Calculated properties

Task: estimate the GGA-PBEsol result for a foreign Co atom on the (111) crystal face of iridium (Fm-3m, cubic) (surface: vicinal (332) (unreconstructed), step: B (close-packed, triangular microfacet), terrace width: 12.5 Å, line density: 1 Co/8.1 Å of step, site: substitutional Co_Ir (top layer, mid-terrace)).
Answer: height above the unrelaxed terrace -0.14 Å and shortest Co-Ir distance 2.60 Å

Task: estimate the GGA-PBEsol result for Br atom adsorption on the (0001) surface of ruthenium (P63/mmc, hexagonal) (A-type step (close-packed, square microfacet) on the unreconstructed stepped (01-19) surface, terraces averaging 10.5 Å in width between alternating A- and B-type steps, Br adsorbed in an fcc hollow at the terrace center, coordinated to 3 terrace Ru, 1 Br per 8.1 Å of step length).
Answer: height above the unrelaxed terrace 1.98 Å and shortest Br-Ru distance 2.55 Å

Q: What does GGA-PBEsol give for a foreign Mg atom on the (111) crystal face of copper (Fm-3m, cubic) ((557) vicinal, no reconstruction, ⟨110⟩/{100} steps, terrace width 12.4 Å, Mg terrace adatom (fcc hollow), Mg–Mg separation 7.6 Å along the step direction)?
A: The height above the unrelaxed terrace is 1.99 Å and the shortest Mg-Cu distance is 2.53 Å.

Task: estimate the GGA-PBEsol result for a foreign Ru atom on the (110) crystal face of tungsten (Im-3m, cubic) (unreconstructed vicinal (5 4 -1) surface, steps along [1-11], terrace width 11.6 Å, one Ru per 8.2 Å of step length, Ru adatom at a terrace site).
Answer: height above the unrelaxed terrace 1.73 Å and shortest Ru-W distance 2.39 Å